First-principles data

formula  symmetry  case  method  remark  result
InAl3N2As2  P3m1  -1% biaxial strain in the (11-20) plane  PET-OMAD-S (machine-learned potential)  -  cell volume per atom 17.3 Å³ per atom
orthorhombic AgMgCuS2  Pccm  pressurized to 1.5 GPa  DFT-PBEsol  -  cell volume per atom 18.5 Å³ per atom
monoclinic Y6AlCr2N3  C2/m  -  DFT-r2SCAN  not the ground state  net spin moment 0.55 μB per atom
tetragonal Ag2MgI4  P-42m  -  DFT-HSE06  -  calculated Eg (direct) 3.403 eV
triclinic Au4Sn3GeAs4  P1  -  DFT-PBEsol  -  G_VRH 26.79 GPa; Young's modulus E in the Hill approximation 69.91 GPa; maximum zone-centre vibrational frequency of the computational cell 238.8 cm-1; E_mix (ref. AuSnAs and AuGeAs, both C2) 7.322 meV atom⁻¹; Poisson's ratio (Hill) 0.305; polycrystalline longitudinal sound velocity 3.266 km s⁻¹
tetragonal KNaCdSnS4  I-4  -  DFT-PBEsol  -  static εr 9.7
orthorhombic Cs2La2ZnCdTe6  Amm2  -  r²SCAN-L  doubtful: it includes the strain energy of another functional's geometry  formation energy from the elements -1.33 eV/atom
tetragonal CsRbI2  P4/mmm  -  DFT-PBEsol  -  lowest ω_opt(Γ) (< 0 if imaginary) 41.10 cm-1; one-third of the trace of the high-frequency dielectric tensor 3.435; isotropically averaged refractive index n(λ → ∞) 1.853; optical birefringence (extraordinary minus ordinary) 0.002
trigonal Sn2S3Te  P-3m1  -  r²SCAN+D3(BJ)  -  cell volume per atom 25.7 Å³ per atom
trigonal MgCd2Bi2  P-3m1  -  WC  -  C33 71.01 GPa; C44 15.69 GPa; Poisson's ratio (Hill) 0.435
Li3BiSe3S  Cm  -  evGW@r²SCAN  -  calculated Eg (direct) 2.433 eV
Ta3MoAu2  Amm2  -  PET-OMat-S (machine-learned potential)  -  cell volume per atom 17.4 Å³ per atom